1. SiC (space group P63mc), stacking fault (4,2) on (0001), 4H polytype, Zhdanov numbers counted towards the Si face: r2SCAN (remark: not checked against measurements) fault energy -1.4 mJ/m²
2. ruthenium aluminide (space group No. 221), randomly distributed Ru vacancies, 6% of Ru sites, equivalent to 2.8 per 100 total lattice sites: PBEsol root-mean-square displacement of the atoms from their lattice sites 0.02 Å, largest principal strain against the perfect crystal at equal volume (in any cell, uncertain by up to 2 points) 0.1 %
3. fourth intermediate in the aqueous cleavage of the Si-O bond of Si(NH2)2(OH)-OSiH3 (a cluster model of silicon oxynitride) by HF, 3 further explicit waters, etchant at 1 mol/L, associative path; at this point: adduct: B3LYP-D4/C-PCM Si-O distance (bond to the leaving group) 1.741 Å, Si-F distance (new bond) 1.738 Å, angle between the new bond and the bond to the leaving group 90 degrees
4. Mg and Ta co-doped wurtzite AlN (25% and 12.5% of cation sites, respectively), (0001)-oriented film at +1% biaxial strain, single Al₃₀Mg₁₂Ta₆N₄₈ special quasirandom structure, monodomain: r2SCAN+rVV10 clamped-ion piezoelectric constant e33 -0.40 C/m², internal-strain part of the piezoelectric constant e33 2.79 C/m², clamped-ion elastic constant C33 386 GPa